Calculated properties

| Crystal | Space group | Case | Functional | Surface energy [J/m²] |
|---|---|---|---|---|
| Ni2Sn3 | R-3c | (0001) surface, 10.9 Å film | PBEsol | 1.51 |